Compound, System, Theory, Remark, top-contact Schottky barrier for electrons minus that of the stoichiometric contact [eV]
zero-bias MIM junction of FE Hf0.5Zr0.5O2(111) (Pca2_1) with Ru(0001) on both sides, "6 cation planes thick, ordered alloy, hcp Ru strained to fit the film, abrupt single-domain model, polarization counted from cubic fluorite, with La in place of all the outermost cations and 1/2 O removed for each outermost cation at its top interface, polarized toward the top interface", PBEsol on r²SCAN+rVV10 geometries, not checked against measurements, 0.19
a shorted capacitor of wurtzite Al0.67Sc0.33N (0001) between Pt(111) electrodes, "8 cation planes thick, ordered alloy with zigzag chains of the rarer cation, fcc Pt strained to fit the film, abrupt single-domain model, with 1/3 N removed and 1/3 O added for each outermost cation at its top interface, polarized toward the top interface", PBEsol on r²SCAN+rVV10 geometries, not checked against measurements, -0.68
"shorted SrRuO3(001)/BaTiO3(001)/SrRuO3(001) MFM stack (tetragonal P4mm ferroelectric, RuO2 electrode termination)", "17 cation planes thick, ending in BaO, cubic perovskite SrRuO3 strained to fit the film, abrupt single-domain model, with Sr in place of all the outermost cations at its top interface, polarized away from the top interface", TASK on r²SCAN+rVV10 geometries, not checked against measurements; sensitive to spin; sensitive to spin in the reference capacitor, 0.08
short-circuited Al(111)/wurtzite Al0.67Sc0.33N(0001)/Al(111) capacitor, "8 cation planes thick, ordered alloy with zigzag chains of the rarer cation, fcc Al strained to fit the film, abrupt single-domain model, with 1/3 F added for each outermost cation at its top interface, polarized away from the top interface", RPBE on r²SCAN+rVV10 geometries, not checked against measurements; an electrode reconstructed; an electrode reconstructed in the reference capacitor, 0.68
zero-bias MIM junction of FE Hf0.5Zr0.5O2(001) (Pca2_1) with W(110) on both sides, "8 cation planes thick, ordered alloy, bcc W strained to fit the film, abrupt single-domain model, polarization counted from cubic fluorite, with Nb in place of all the outermost cations and 1/2 O added for each outermost cation at its top interface, polarized toward the top interface", r²SCAN+rVV10, not checked against measurements, -0.39
"shorted SrRuO3(001)/PbTiO3(001)/SrRuO3(001) MFM stack (tetragonal P4mm ferroelectric, SrO electrode termination)", "17 cation planes thick, ending in TiO2, cubic perovskite SrRuO3 strained to fit the film, abrupt single-domain model, with Zr in place of all the outermost cations at its top interface, polarized toward the top interface", TASK on r²SCAN+rVV10 geometries, "not checked against measurements; sensitive to spin; a band edge is near the Fermi level in r2SCAN+rVV10, so carriers may spill into the film; sensitive to spin in the reference capacitor; carriers spilled into the film in r2SCAN+rVV10, so barriers and fields reflect a pinned band edge, not the interface in the reference capacitor", 0.31
zero-bias MIM junction of FE Hf0.5Zr0.5O2(001) (Pca2_1) with Mo(110) on both sides, "8 cation layers thick, ordered alloy, bcc Mo strained to match the film, abrupt interfaces, single domain, polarization relative to cubic fluorite, 1/2 extra F per outermost cation at the top interface, P pointing toward that interface", PBEsol on r²SCAN+rVV10 geometries, not checked against measurements, 0.33
a shorted capacitor of tetragonal (P4mm) PbTiO3 (001) between Pt(001) electrodes, "17 cation planes thick, ending in PbO, fcc Pt strained to fit the film, abrupt single-domain model, with Ca in place of all the outermost cations at its top interface, polarized away from the top interface", r²SCAN+rVV10, not checked against measurements, 0.28